r²SCAN predicts that the As1 F1 Mn1 Sr1(114) surface (P4/nmm, No. 129) has an E_surf of 0.84 J/m².
r²SCAN predicts that the (102) surface of Fe13Ir3 (P4/mmm) has an E_surf of 2.66 J/m².
r2SCAN+U predicts that Ca3FeMoO7 (Cm) has a mean atomic volume of 12.6 Å^3/atom.
Boltzmann equation in r2SCAN+rVV10 gives ScInTe3 (Cmc21) a coherence fraction κ_C/(κ_P + κ_C) at room temperature from r2SCAN BTE calculations of 2.32 % and a mean phonon Γ/ω at room temperature (r2SCAN BTE) of 1.70 %.
r²SCAN predicts that Y₂ReAl₃ intermetallic (P6₃/mmc, No. 194) has a net spin moment of 0.00 μ_B/atom.
r²SCAN predicts that As2 Ba1 Ca2 O8 (R-3, No. 148) has a mean atomic volume of 13.5 Å^3/atom.
HSE gives Ge1 Hg1 O6 Te1 (P312, No. 149) (temperature: 300) a lattice thermal conductivity along the most conductive direction at room temperature from the Boltzmann transport equation with HSE06 of 7.13 W/(m·K), a mean phonon thermal conductivity κ_ph at room temperature for isotopically pure material (Boltzmann transport, HSE06) of 5.76 W/(m·K), a relative weight of the four-phonon channel in the scattering of phonons that carry heat, from HSE06-based Boltzmann transport at room temperature of 9.7 %, a MFP below which phonons contribute 50% of κ_lat at room temperature (HSE06, BTE) of 10.4 nm, an a-axis lattice thermal conductivity at room temperature (BTE, HSE06) of 7.13 W/(m·K) and a lattice thermal conductivity κ_b at room temperature from HSE06 BTE calculations of 7.13 W/(m·K).
Boltzmann equation in r2SCAN+U predicts that Ba2 Co1 O9 S3 (P-1, No. 2) (remark: without scattering by spins) has a ratio of the largest to the smallest principal lattice thermal conductivity at room temperature in r2SCAN with a Hubbard U correction of 1.51, a lowest directional κ_L at room temperature (r²SCAN+U) of 0.85 W/(m·K) and a directionally averaged κ_L at room temperature (BTE, r2SCAN+U) of 1.07 W/(m·K).